Simulation summary

Within HSE06//r²SCAN+rVV10, initially bare InP(110), after adsorbing 8.2 Br per nm² (1.47 nm² cell) (remark: a rebuilt layer, which a real surface needn't reach; r2SCAN+rVV10 missed its lab check on level shifts) is found to have a valence band maximum of the slab's upper half relative to vacuum of -7.06 eV and a local LUMO energy in the slab's upper half (vacuum level as zero) of -5.38 eV. rutile SnO2(110) after hydroxylation to 4.7 terminal and 4.7 bridging OH per nm² and Br exchange of 4.7 OH per nm² (lateral cell area of 1.29 nm²) was studied in HSE06//r²SCAN+rVV10 (remark: sensitive to the slab's thickness), where its valence band maximum of the slab's upper half relative to vacuum equals -6.39 eV and its local LUMO energy in the slab's upper half (vacuum level as zero) equals -5.60 eV. an initially clean hexagonal La2O3(0001) slab in which 3.3 O nm⁻² have each been replaced by 2 F (lateral cell area of 1.20 nm²) was studied in HSE06//r²SCAN+rVV10 (remark: a rebuilt layer, which a real surface needn't reach), where its valence band maximum of the slab's upper half relative to vacuum equals -6.01 eV and its local LUMO energy in the slab's upper half (vacuum level as zero) equals -1.35 eV. SrTiO3(001) (tetragonal, TiO2-terminated), bare before adsorption of 14.9 HF per nm² (lateral cell area of 1.21 nm²) was studied in HSE06//r²SCAN+rVV10 (remark: a rebuilt layer, which a real surface needn't reach), where its valence band maximum of the slab's upper half relative to vacuum equals -7.25 eV and its local LUMO energy in the slab's upper half (vacuum level as zero) equals -4.06 eV. 4H-SiC(000-1) with one H on each top C atom, after adsorbing 3.1 HCl per nm² (lateral cell area of 0.98 nm²) was studied in r²SCAN+rVV10 (remark: a rebuilt layer, which a real surface needn't reach; on the hexagonally stacked one of this polytype's two terraces; this method missed its lab check on level shifts), where its valence band maximum of the slab's upper half relative to vacuum equals -4.99 eV and its local LUMO energy in the slab's upper half (vacuum level as zero) equals -2.06 eV. GaN(10-10), with one OH on each top Ga and one H on each top N, after adsorbing 2.0 HF per nm² (0.99 nm² cell) was studied in r²SCAN+rVV10 (remark: a rebuilt layer, which a real surface needn't reach), where its valence band maximum of the slab's upper half relative to vacuum equals -6.14 eV and its local LUMO energy in the slab's upper half (vacuum level as zero) equals -3.27 eV. the surface obtained from clean α-MoO3(010) by exchanging 3.1 O/nm² for 2 Cl apiece (lateral cell area of 1.29 nm²) was studied in r²SCAN+rVV10 (remark: a rebuilt layer, which a real surface needn't reach; the slab may be too thin), where its valence band maximum of the slab's upper half relative to vacuum equals -8.29 eV and its local LUMO energy in the slab's upper half (vacuum level as zero) equals -6.11 eV. Within HSE06//r²SCAN+rVV10, Si3N4(10-10) (β phase, clean surface + 6.8 adsorbed HBr per nm²) (lateral cell area of 1.32 nm²) (remark: a rebuilt layer, which a real surface needn't reach) is found to have a valence band maximum of the slab's upper half relative to vacuum of -6.96 eV and a local LUMO energy in the slab's upper half (vacuum level as zero) of -2.03 eV. the dimer-reconstructed Si(100)-(2×1) surface, each dimer atom capped by one H, after uptake of 2.5 HF nm⁻² (lateral cell area of 1.18 nm²) was studied in HSE06//r²SCAN+rVV10 (remark: a rebuilt layer, which a real surface needn't reach; r2SCAN+rVV10 missed its lab check on level shifts), where its valence band maximum of the slab's upper half relative to vacuum equals -5.91 eV and its local LUMO energy in the slab's upper half (vacuum level as zero) equals -3.88 eV. Within r²SCAN+rVV10, hydroxyl-terminated monoclinic-phase ZrO2(001) carrying 7.5 bridging OH groups per nm², after 1.9 OH groups per nm² were each replaced by one Br (lateral cell area of 1.07 nm²) is found to have a valence band maximum of the slab's upper half relative to vacuum of -7.09 eV and a local LUMO energy in the slab's upper half (vacuum level as zero) of -3.29 eV.